Computed values

| compound | symmetry | system | functional | ¹⁷O principal hyperfine coupling constant (smallest in magnitude) [MHz] | ¹⁷O A-tensor eigenvalue of intermediate magnitude [MHz] | ¹⁷O principal hyperfine coupling constant (largest in magnitude) [MHz] | A_iso^core(¹⁷O) [MHz] |
|---|---|---|---|---|---|---|---|
| monoclinic HfO2 | P21/c | Nb on Hf's site next to S on O's site, charge 0, spin 1/2, on the O site with 3 Hf at a mean 2.08 Å, about C1 symmetry, nucleus: O with 1 Nb at 2.11 Å and 3 Hf at 2.15 to 2.24 Å, 2.11 Å from the atom with the most spin, the higher in isotropic coupling's size of 2 such | HSE06 | 4.33 | 5.44 | -13.2 | 3.49 |
| α-Al2O3 | R-3c | Zn on Al's site next to interstitial Cu, charge +1, spin 1/2, about C1 symmetry, nucleus: O with 3 Al at 1.86 to 2.07 Å, 1 Cu at 1.95 Å and 1 Zn at 2.13 Å, 1.95 Å from the atom with the most spin | HSE06 | -19.4 | -19.5 | -65.5 | 11.8 |
| cubic Y2O3 | Ia-3 | Sc on Y's site, charge +1, spin 1/2, on the Y site with 6 O at a mean 2.28 Å, about C1 symmetry, nucleus: O with 1 Sc at 2.18 Å and 3 Y at 2.27 to 2.38 Å, 2.85 Å from the atom with the most spin | HSE06 | 2.55 | 2.58 | -28.3 | 8.76 |
| monoclinic zirconium(IV) oxide | P2₁/c, No. 14 | substitutional scandium on the zirconium site complexed with substitutional niobium on the zirconium site (ScZr–NbZr), charge -1, spin 1/2, about C1 symmetry, nucleus: O with 1 Nb at 2.04 Å and 2 Zr at 2.05 to 2.18 Å, 2.04 Å from the atom with the most spin | HSE06 | -4.18 | 5.11 | 5.87 | 0.77 |